Simulation summary

We ran HSE06 on N on O's site next to Ta on Hf's site in monoclinic HfO2 (P21/c) (charge -1, spin 1/2, on the O site with 4 Hf at a mean 2.20 Å, about C1 symmetry, nucleus: Hf with 6 O at 2.05 to 2.26 Å and 1 N at 2.12 Å, 3.34 Å from the atom with the most spin) and found that its spin density integrated over the atom's Voronoi cell is 0.011 electrons, its net s-electron spin within the atom's projector augmented-wave sphere is 0.001 electrons and its N_d↑ − N_d↓ in the atom's PAW sphere is 0.011 electrons. When Co on Si's site in 3C-SiC (F-43m) (3C polytype, charge 0, spin 1/2, about Cs symmetry, nucleus: Si with 4 C at 1.88 to 1.90 Å, 3.08 Å from the atom with the most spin, mean of 2 alike, the lower in isotropic coupling's size of 2 such) is calculated with PBEsol on HSE06 geometries (remark: another electronic state than HSE06's), the spin density integrated over the atom's Voronoi cell is 0.004 electrons. When a nickel interstitial next to a substitutional selenium dopant in Si (elemental silicon) (charge +1, spin 1/2, about Cs symmetry, nucleus: Ni with 5 Si at 2.31 to 2.41 Å and 1 Se at 2.43 Å, part of the defect, 4.6 Å from the atom with the most spin) is calculated with HSE06 (remark: probably depends on the cell's size), the spin density integrated over the atom's Voronoi cell is 0.077 electrons, the net s-electron spin within the atom's projector augmented-wave sphere is 0.020 electrons, the atomic p spin population ρ_p (PAW sphere) is 0.002 electrons and the N_d↑ − N_d↓ in the atom's PAW sphere is 0.026 electrons.